Computed values

r²SCAN predicts that Ba4ZrIr2O12 (space group R-3m) has a formation energy of -2.37 eV per atom.

r²SCAN gives double perovskite Ba$_{2}$MgTeO$_{6}$ a formation energy of -2.52 eV per atom.

r²SCAN+rVV10 gives V2OS3 (space group Pm) a formation energy of -1.42 eV per atom.

r²SCAN+rVV10 gives Ag$_{3}$ScZrTe$_{5}$ (space group #62) a formation energy of -0.66 eV per atom.

r²SCAN predicts that Mn3RhH (space group P-4m2) has a formation energy of -0.21 eV per atom.

r²SCAN predicts that Ca$_{3}$Fe$_{4}$Sn$_{12}$Sb (space group #40) has a formation energy of -0.10 eV per atom.

r²SCAN+rVV10 predicts that Hf3P4 (space group Pm) has a formation energy of -1.21 eV per atom.

r²SCAN predicts that Y$_{2}$W$_{2}$Fe$_{3}$Co$_{12}$ (space group #166) has a formation energy of 0.01 eV per atom.

r²SCAN predicts that CuGaO (space group C2/m) has a formation energy of -1.13 eV per atom.

r²SCAN+U gives Na$_{3}$Mn$_{3}$Si$_{2}$O$_{10}$ (space group #6) a formation energy of -2.29 eV per atom.

r²SCAN+rVV10 predicts that MoGe$_{3}$P$_{5}$ (space group #164) has a formation energy of -0.16 eV per atom.

r²SCAN predicts that LaCoHf$_{2}$N$_{4}$ (space group #13) has a formation energy of -1.26 eV per atom.

r²SCAN+rVV10 predicts that CoScVS$_{4}$ (space group #91) has a formation energy of -1.20 eV per atom.

r²SCAN predicts that Ta$_{4}$Pt$_{5}$Ge$_{5}$ (space group #82) has a formation energy of -0.54 eV per atom.

r²SCAN+rVV10 predicts that Cs3RbCr3GeBr6Cl6 (space group R-3m) has a formation energy of -1.57 eV per atom.

r²SCAN+U gives Y$_{2}$Ni$_{2}$O$_{5}$ (space group #63) a formation energy of -2.60 eV per atom.

r²SCAN predicts that Ba$_{2}$AgAu$_{6}$ (space group #6) has a formation energy of -0.56 eV per atom.

r²SCAN predicts that Rh3Sn (space group Pmmn) has a formation energy of -0.24 eV per atom.

r²SCAN+rVV10 gives Cu2SiO3(SeO3) (space group P-1) a formation energy of -1.45 eV per atom.

r²SCAN gives Mn6Fe (space group C2/m) a formation energy of 0.03 eV per atom.

r²SCAN gives SrCaFe3RuSi4 (space group P4/nmm) a formation energy of -0.39 eV per atom.

r²SCAN predicts that β-CuAlO$_{2}$ has a formation energy of -2.09 eV per atom.

r²SCAN+U+rVV10 predicts that SnV$_{2}$O$_{5}$ (space group #9) has a formation energy of -2.27 eV per atom.

Experimentally, IrO2 (P42/mnm) has a formation enthalpy of -250 kJ/mol, or -0.86 eV/atom. r²SCAN+rVV10 predicts that rutile-type IrO$_{2}$ has a formation energy of -0.99 eV per atom.

r²SCAN predicts that GaAlBN$_{3}$ (space group #160) has a formation energy of -0.87 eV per atom.

r²SCAN gives Sr$_{7}$LaTi$_{2}$V$_{6}$O$_{24}$ (space group #166) a formation energy of -3.18 eV per atom.

r²SCAN predicts that Fe$_{2}$S$_{3}$ (space group #9) has a formation energy of -0.47 eV per atom.

r²SCAN+U gives BaCuFeF$_{6}$ (space group #2) a formation energy of -2.87 eV per atom.

r²SCAN gives MgTaO3 (space group P21/c) a formation energy of -2.95 eV per atom.

r²SCAN predicts that Ca$_{2}$Y$_{2}$O$_{5}$ (space group #62) has a formation energy of -3.49 eV per atom.

r²SCAN predicts that Ba2Ru2ZnSb4 (space group I4mm) has a formation energy of -0.61 eV per atom.

r²SCAN predicts that Li2BiIO5 (space group P3) has a formation energy of -1.16 eV per atom.